DFT results

Crystal; Symmetry; System; Method; Remark; Result
TiSnS2Se2; P3m1; As substituting for S (next to 3 Sn), 1 in 8; DFT-LDA; doubtful: the moment doesn't fit the electron count, so bands are partly filled on this k-mesh; "cell spin magnetic moment 0.592 μB; maximum local spin moment 0.085 μB"
Al3 N8 Nb3; P-6; -; SevenNet-l3i5 (machine-learned potential); -; ΔHf -0.94 eV/atom